Computed values

| compound | case | method | remark | 2D density of Ti(film)···O(electrode) close contacts [per nm²] | min. contact length (film Ti to electrode O) [Å] | average Ti(film)–O(electrode) contact distance [Å] | 2D density of O(film)···Sr(electrode) close contacts [per nm²] | min. contact length (film O to electrode Sr) [Å] | average O(film)–Sr(electrode) contact distance [Å] |
|---|---|---|---|---|---|---|---|---|---|
| short-circuited capacitor of tetragonal P4mm PbTiO₃ (001) between a SrO-terminated SrRuO₃(001) bottom electrode and an Ir(001) top electrode | 17 cation planes thick, ending in TiO2, cubic perovskite SrRuO3 and fcc Ir strained to fit the film, abrupt single-domain model, polarized away from the top interface, reached by spontaneous reversal from the opposite polarity, at the interface that the polarization points toward | r2SCAN+rVV10 | not checked against measurements; the film reconstructed here | 6.6 | 1.80 | 1.80 | 26.6 | 3.00 | 3.00 |